r²SCAN run on Ca4Ti3SnSi4O20 in P-1 finished: high-frequency dielectric constant = 3.82, ionic dielectric constant = 16.7, index of refraction (n) = 1.95, linear birefringence = 0.133, electronic zero-frequency reflectivity R(0) = 0.104, electronic polarizability = 43.3 Å³ per formula unit
r²SCAN run on neodymium tantalum oxide (Nd3TaO7) in C2221 finished: cv at 298 K = 0.305 J g⁻¹ K⁻¹
PBEsol+U run on AgRu2(P2O7)2 in P-1 finished: frequency of the strongest IR mode = 886 cm^-1, absolute infrared intensity of the most intense band = 4206 km/mol, total IR intensity = 23070 km/mol, ωLO,max = 1197 cm^-1
r²SCAN + SOC run on vacancy-ordered double perovskite rubidium hexabromotellurate(IV), holes in the valence band finished: thermopower at 600 K for a doping level of 1e+18 cm⁻³ = 735 μV K⁻¹, thermopower at 600 K for a doping level of 1e+19 cm⁻³ = 537 μV K⁻¹, thermopower at 600 K for a doping level of 1e+20 cm⁻³ = 338 μV K⁻¹, thermopower at 600 K for a doping level of 1e+21 cm⁻³ = 132 μV K⁻¹